DFT results

| Crystal | Symmetry | System | Functional | Remark | Result |
|---|---|---|---|---|---|
| cubic GaAs | - | Ir(Ga), charge +1, spin 1/2, about C3v symmetry, nucleus: As with 1 Ir at 2.40 Å and 3 Ga at 2.48 Å, 2.4 Å from the atom with the most spin | PBEsol on HSE06 geometries | sensitive to the k-mesh; rough, as it's sensitive to the k-mesh | ⁷⁵As NQCC -18.5 MHz |
| Ru_Si at the (114)[1-10] symmetric tilt grain boundary in C11b WSi₂ | - | on the Si site under the strongest compression, 1 solute/0.82 nm² | DFT-r2SCAN | not checked against measurements | segregation energy from substitutional solution in the WSi₂ bulk (negative when the solute is bound) -1.71 eV |
| dissociation of SiHI₂* into SiHI* and I* on the Si-terminated TiSi(210) surface (lattice parameters b < c < a) | - | - | r²SCAN+rVV10//rev-vdW-DF2 | the same calculation in rev-vdW-DF2 missed its lab check; a bond is so stretched that an adsorbate may be little more than its pieces; no saddle, as the path falls straight to the products | E_max(proposed path) − E(adsorbed reactant) 0.03 eV |
| amorphous phase of In-Ga-Zn-O with 1:3:2 cation stoichiometry | - | O atom (bonded to 1 In, 2 Ga and 1 Zn; to 1 In, 1 Ga and 1 Zn without the defect; 2.48 Å from the defect) at an O vacancy holding one H (charge -1; as H on metal; the missing O was bonded to 2 Ga and 1 Zn; nearest metals Ga at 1.5 Å, Ga at 1.6 Å, Zn at 2.0 Å, Ga at 3.5 Å and Zn at 3.5 Å) | HSE06 on r²SCAN geometries | such values missed their lab check; a learned potential made the glass; metals trap two of the electrons, and in HSE06 such forms are almost never as stable as charge +1 | electric quadrupole coupling constant C_Q of the O-17 nucleus 2.29 MHz |
| wurtzite ZnO | P63mc | Al on Zn's site next to a vacancy of Zn, charge -1, C1 symmetry, further mode above the host's phonon bands: the highest of 2 calculated, largest on an O with 3 Zn as neighbours | DFT-r2SCAN | the defect has a further local mode, which wasn't calculated | harmonic frequency ω 634 1/cm |
| perovskite BaZrO3 with 4 Hf for Zr in 8 formula units | - | one quasi-random cell, stress-free, space group P42/mmc | DD-PBE0 on r²SCAN+rVV10 geometries | not checked against measurements | calculated energy gap 5.27 eV |
| amorphous phase of In-Ga-Zn-O with 3:1:1 cation stoichiometry | - | In atom (with a share of the trapped electrons; neighbours O at 2.17, 2.18, 2.30 and 2.35 Å; nearest metal In at 2.87 Å; 4.0 Å from the defect) at interstitial H (charge -1; as a hydroxyl; nearest metals Ga at 2.4 Å, Ga at 2.4 Å, In at 3.0 Å, In at 3.0 Å and Zn at 3.3 Å) | DFT-r2SCAN | not checked against measurements; a learned potential made the glass; metals trap two of the electrons, and in HSE06 such forms are almost never as stable as charge +1; includes a lasting rearrangement of the glass; without the cell's charged background, about 0.2 eV higher per unit of positive charge; with the core hole its sign may differ | initial-state ΔBE(In 1s) vs. the In mean in the defect-free film 0.49 eV; initial-state chemical shift of the In 1s XPS binding energy from the same atom's defect-free value 0.17 eV |
| Al(CH₃)Cl₂(ads) → AlCl₂(ads) + CH₃(ads) on Rh(100) | - | - | harmonic transition-state theory on r²SCAN+rVV10//rev-vdW-DF2 | the same calculation in rev-vdW-DF2 missed its lab check on barriers; the saddle is mainly another motion than the bond's breaking | lg(k_fwd/s⁻¹) at 200 °C 12.1; lg(k_fwd/s⁻¹) at 300 °C 12.1; lg(k_fwd/s⁻¹) at 400 °C 12.1; log10(k_rev/s⁻¹) at 300 °C, per site at unit coverages 9.8; log10 of the reactive uptake coefficient per gas-surface collision at T = 300 °C 0.0 |
| HfZrO4 | Pc | La on Hf's site next to Ti on Hf's site, polar orthorhombic phase, Hf and Zr in alternate (001) planes, charge -1, atom: Ti with 7 O at 1.81 to 2.58 Å, part of the defect | DFT-r2SCAN | - | Ti Bader charge q (ground state) 2.30 e |
| TiN | Fm-3m | freestanding 1.06-nm-thick (100)-oriented thin film, slab of 5 atomic layers, ordered N adlayer (5.6 atoms/nm²) on the top surface, 300 K, transport along [001] | PBEsol on rescaled r²SCAN geometries | not checked against measurements | ballistic conductance per unit width at E − E_F = -0.2 eV 12.4 G₀/nm; ballistic conductance per unit width at E − E_F = -0.1 eV 13.2 G₀/nm; ballistic conductance per unit width at E − E_F = +0.1 eV 13.9 G₀/nm; ballistic conductance per unit width at E − E_F = +0.2 eV 14.1 G₀/nm |
| AuAl₂ | Fm-3m | Zr(Au) | RPBE on r²SCAN geometries | not checked against measurements | solution energy of Zr relative to bulk Zr and bulk Au 3.22 eV |
| amorphous In-Ga-Zn oxide (In:Ga:Zn = 2:1:3) | - | hydroxyl's H at interstitial H (charge -1; with two electrons trapped on metals) | LAK on r²SCAN geometries | such values missed their lab check, which had only other elements; a learned potential made the glass; most sites may ionize in a larger cell; some sites aren't minima in HSE06; most sites include a lasting rearrangement of the glass; most sites are probably less stable than at charge +1 | size of the quadrupole coupling C_Q of ²H, mean over the 4 sites where its O is bonded to 3 Zn 0.202 MHz |